Simulation summary

| formula | case | method | remark | q(E_F = E_VBM), Si [e] | equilibrium charge state at E_F = E_C in Si [e] |
|---|---|---|---|---|---|
| N on Si's site near the interface of nitrided SiO2 on Si(001) | 4.2 Å on the silicon side of interface no. 1 | HISS | one site in one model; shallow levels aren't counted | 1 | -1 |
| near-interface H interstitial in Si2N2O/Si(001) | Δz = 8.4 Å into Si from interface 1, 2 Si bonded in the +1 state, 1 Si in the -1 state | hybrid DFT (HSE06) | one site in one model; shallow levels aren't counted | 1 | -1 |
| V_Si near the interface of HfO2-capped SiO2 on Si(001) | 4-fold Si-coordinated site in Si, 4.4 Å away from interface 1, where the upper Si(001) face meets SiO2 | hybrid DFT (HSE06) | one site in one model; shallow levels aren't counted; the defect moves or rebonds away from this site; a nearby site is lower; a lower state of another sort isn't counted; a broken-symmetry spin state | 2 | -2 |